First-principles data

When orthorhombic ordered In0.4Al0.6P (No. 44) is calculated with GFN1-xTB (tight binding), the bulk modulus is 70 GPa.
When rhombohedral AuGaSe2 (No. 160) is calculated with MACE-MPA-0 (machine-learned potential), the bulk modulus is 33 GPa.
When Ga4P2AsSb (P-42m) (on the lattice of In4P2AsSb) is calculated with DFT-PBE, the bulk modulus is 17 GPa.
When In8Te2Se3S3 (P3m1) is calculated with PET-OMat-S+D3(BJ) (machine-learned potential), the bulk modulus is 29 GPa.